monoclinic hafnium oxide, S_O–Sn_Hf complex, +2 charge state, on the oxygen site with 3 hafnium neighbors between 2.04 and 2.14 Å
functional: r²SCAN
remark: such values missed their lab check
O 1s binding energy shift relative to defect-free bulk in the initial-state approximation (single atom 2.1 Å from the defect centre): 0.84 eV
O 1s binding energy shift relative to defect-free bulk in the initial-state approximation (single atom 2.2 Å from the defect centre): 0.84 eV
O 1s binding energy shift relative to defect-free bulk in the initial-state approximation (single atom 2.3 Å from the defect centre): 0.60 eV
O 1s binding energy shift relative to defect-free bulk in the initial-state approximation (single atom 2.7 Å from the defect centre): 0.63 eV
O 1s binding energy shift relative to defect-free bulk in the initial-state approximation (single atom 2.8 Å from the defect centre): 0.35 eV
O 1s binding energy shift relative to defect-free bulk in the initial-state approximation (single atom 3.0 Å from the defect centre): 2.71 eV

magnesium oxide, B_Mg–N_O complex, defect charge of -2
functional: r²SCAN
remark: such values missed their lab check
mean initial-state O 1s binding energy shift of 4 atoms at 2.8 Å from the defect centre, relative to the pristine crystal: -1.69 eV
mean initial-state O 1s binding energy shift of 4 atoms at 3.5 Å from the defect centre, relative to the pristine crystal: -0.62 eV
O 1s binding energy shift relative to defect-free bulk in the initial-state approximation (single atom 3.8 Å from the defect centre): -1.69 eV

sapphire (alumina), Co_i defect, defect charge of -1
functional: r²SCAN
remark: such values missed their lab check
O 1s binding energy shift relative to defect-free bulk in the initial-state approximation (single atom 1.8 Å from the defect centre): -0.71 eV
O 1s binding energy shift relative to defect-free bulk in the initial-state approximation (single atom 1.9 Å from the defect centre): -0.79 eV
O 1s binding energy shift relative to defect-free bulk in the initial-state approximation (single atom 2.2 Å from the defect centre): -0.48 eV
O 1s binding energy shift relative to defect-free bulk in the initial-state approximation (single atom 2.5 Å from the defect centre): -0.45 eV
O 1s binding energy shift relative to defect-free bulk in the initial-state approximation (single atom 2.6 Å from the defect centre): -1.33 eV
mean initial-state O 1s binding energy shift of 2 atoms at 2.8 Å from the defect centre, relative to the pristine crystal: -0.37 eV

monoclinic ZrO2 (P21/c), Ge on Zr's site next to Nb on Zr's site, charge +1
functional: r²SCAN
remark: such values missed their lab check
O 1s binding energy shift from the defect-free crystal in the initial-state approximation, for one atom 3.0 Å from the defect centre (lower value of 2 site types at this distance): 0.36 eV
initial-state O 1s core-level binding energy shift relative to the pristine crystal for an atom 3.0 Å from the defect center (higher value of 2 inequivalent site types at that distance): 0.52 eV
O 1s binding energy shift relative to defect-free bulk in the initial-state approximation (single atom 3.1 Å from the defect centre): 0.35 eV
O 1s binding energy shift relative to defect-free bulk in the initial-state approximation (single atom 3.2 Å from the defect centre): 0.28 eV
O 1s binding energy shift from the defect-free crystal in the initial-state approximation, for one atom 3.8 Å from the defect centre (lower value of 2 site types at this distance): 0.13 eV
initial-state O 1s core-level binding energy shift relative to the pristine crystal for an atom 3.8 Å from the defect center (higher value of 2 inequivalent site types at that distance): 0.42 eV

beta-Ga2O3 (C2/m), Br on O's site, charge +1, on the O site with 3 Ga at 1.84 to 1.94 Å
functional: r²SCAN
remark: such values missed their lab check
O 1s binding energy shift relative to defect-free bulk in the initial-state approximation (single atom 3.2 Å from the defect centre): 0.49 eV

HZO (Pc), Sc_Hf–Sc_Hf complex, polar orthorhombic phase, alternating Hf/Zr (001) layers, charge state 0
functional: r²SCAN
remark: such values missed their lab check
O 1s BE(defective) − BE(pristine), initial state only, 2-atom mean for the higher-valued of 2 kinds of site at 4.0 Å from the defect centre: -0.10 eV
O 1s binding energy shift relative to defect-free bulk in the initial-state approximation (single atom 4.1 Å from the defect centre): 0.22 eV

tetragonal hafnium silicate (I41/amd), V_O–V_O complex, defect charge of -2
functional: r²SCAN
remark: such values missed their lab check
O 1s binding energy shift relative to defect-free bulk in the initial-state approximation (single atom 4.2 Å from the defect centre): -0.33 eV